Computed values

| formula | case | theory | remark | result |
|---|---|---|---|---|
| CH3N(C)CH2CNC* → CH3N(C)CHCNC* + H* on Co(0001) | - | rev-vdW-DF2 | - | dTS(C-H), breaking bond 1.56 Å; abs(ν_imag) at the TS, rigid slab 963 1/cm; total net Bader charge of the adsorbed species in the TS geometry -1.37 e; zero-point energy correction to the forward activation energy -0.16 eV |
| gas-phase formation of GeH3Br and H2 from GeH4 and HBr by protonolysis | - | ωB97X-D3(BJ) | - | ΔS of reaction at 1 bar and 298 K -10.1 J/(mol K); zero-point energy correction to the reaction enthalpy -4.2 kJ mol⁻¹ |
| V_Si on Si-terminated C40-NbSi2(10-11) | topmost atoms moved to the most favorable positions found, as-cut periodicity retained | PBEsol + transition-state theory with r2SCAN vibrations | the same calculation in r2SCAN missed its lab check on pure metals' adatoms; a lower path may exist; this form of the face wouldn't be stable in equilibrium | decimal logarithm of the defect diffusivity in cm²/s for surface migration along [010] at 300 °C -11.4; log₁₀ δD (surface mass transport, cm³/s, 100 °C, along [010], stoichiometric) -30.1; log₁₀ δD (surface mass transport, cm³/s, 300 °C, along [010], stoichiometric) -23.2; log₁₀ δD (surface mass transport, cm³/s, 400 °C, along [010], stoichiometric) -21.2 |
| LiNbO3-type LiTaO3 | interstitial C atom (C_i) | DD-RSH-CAM | a lower state may be missing; a charge may not be stable; this method missed its lab check on levels | ZPL for capture of a valence-band hole (initial charge state -1) 5.13 eV; lattice relaxation energy for hole capture by the -1 charge state 1.26 eV; mean phonon energy ħω for hole capture at q = -1 98 meV; lower bound on the Huang–Rhys factor S for hole capture in charge state -1 12.8; ΔEb (classical, nonradiative hole capture, q = -1) 2.97 eV; PL peak position for radiative hole capture by the -1 charge state 3.87 eV |